compound & system & functional & remark & result \\
\hline
a single Re adatom on bare tetragonal W2N(001), of the β-Mo2N type & - & transition-state theory on rev-vdW-DF2 & the same calculation in r2SCAN+rVV10 missed its lab check on barriers; the adatom is metastable, as it's lower once it enters or rearranges the surface; functionals disagree on its spin; the surface is metastable, as it has a lower form & rate per path of hopping in the easiest direction (25 °C) 1.5e-12 s⁻¹; rate per path of hopping in the easiest direction (100 °C) 9.9e-08 s⁻¹; rate per path of hopping in the easiest direction (250 °C) 0.030 s⁻¹; rate per path of hopping in the easiest direction (400 °C) 33 s⁻¹ \\
aqueous [WO(C6H4O2)(C6H5O2)2] & distorted octahedral, singlet, ligand bound by 4 phenolic O and 1 phenolic OH, protonated at coordinated phenolic O and phenolic O; ligand, in any protonation state: catecholate & ωB97M-V/SMD//B3LYP-D4 with no outer waters & - & lowest Wiberg bond order from W to the ligand's phenolic O 0.66; highest Wiberg bond order from W to the ligand's phenolic O 0.86; Wiberg bond order from W to the ligand's phenolic OH 0.17; Wiberg bond order from W to oxo 1.79 \\
(111) facet of CaF$_{2}$ & reaction Ca* + 2 F* + 2 Zn(C2H5)2(g) → Ca vacancy + Ca(C2H5)2(g) + 2 ZnF(C2H5)(g) at a top Ca atom (originally bonded to 7 F), 1.52 nm² surface cell & HSE06-D3(BJ)//r2SCAN+rVV10 & r2SCAN+rVV10 missed its lab check on which materials etch & overall reaction energy per atom removed 9.65 eV \\
amorphous Si3N4 with 4.3 NH2 and 4.3 NH per nm² & C atom (bonded to 2 H and 2 C; one of 2 alike) of intact adsorbed butanal, coverage 0.86 per nm² & r2SCAN ΔSCF on r2SCAN+rVV10 geometries & not checked against measurements; one small patch, and a learned potential made the glass; the surface is metastable, as it has a lower form; at best metastable, as a reacted form is lower & core-level C 1s binding-energy shift (relative to C bonded to 2 H and 2 C in gaseous butanal, a mean over 2 such atoms) -1.47 eV; initial-state part of the C 1s shift (relative to C bonded to 2 H and 2 C in gaseous butanal, a mean over 2 such atoms) -0.42 eV; final-state (screening) part of the C 1s shift (relative to C bonded to 2 H and 2 C in gaseous butanal, a mean over 2 such atoms) -1.05 eV \\
amorphous In-Zn oxide (In:Zn = 1:5) & Zn atom (bonded to 4 O; 1.70 Å from the defect) at an O vacancy (charge +2; the missing O was bonded to 4 Zn; nearest metals Zn at 1.7 Å, Zn at 2.4 Å, Zn at 2.7 Å, Zn at 2.9 Å and In at 3.1 Å) & LAK on r2SCAN geometries & such values missed their lab check; a learned potential made the glass; includes a lasting rearrangement of the glass & quadrupole coupling C_Q of ⁶⁷Zn 42.6 MHz \\
InGaZnO$_{4}$ in a low-density amorphous state at 5.24 g/cm³ & O atom (of those within 4 Å) whose 1s level changes most at an O vacancy (charge +2) & HSE06 on r2SCAN geometries & such values missed their lab check; a learned potential made the glass; some sites aren't minima in HSE06; most sites include a lasting rearrangement of the glass & size of the quadrupole coupling C_Q of ¹⁷O (mean over 35 sites) 4.64 MHz; size of the quadrupole coupling C_Q of ¹⁷O (lowest of 35 sites) 1.95 MHz; size of the quadrupole coupling C_Q of ¹⁷O (highest of 35 sites) 7.33 MHz; scatter (1σ) of the size of the quadrupole coupling C_Q of ¹⁷O (over 35 sites) 1.53 MHz; size of the quadrupole coupling C_Q of ¹⁷O (mean over the 3 sites where it's bonded to 2 In and 1 Ga) 5.38 MHz \\
the reaction CH3CH2I* → CH2CH2I* + H* on Ir(111) precovered with 1.9 (Cp) per nm² & 1.61 nm² cell & RPBE//rev-vdW-DF2 & not checked against measurements; the layer has a lower arrangement that the search missed & reaction energy (each species adsorbed separately) 0.31 eV \\
cleavage of the Si–H bond in the silicon cluster model Si(SiH$_{3}$)$_{3}$–H by HF in aqueous solution & 4 extra explicit H2O, [etchant] = 1 M, associative pathway & ωB97M-V/SMD//B3LYP-D4 & this method missed its lab check; the vibrations don't confirm a saddle & electronic energy of the first transition state relative to the separated reactants (Si-F forms and 2 H transfers) 26.0 kJ/mol \\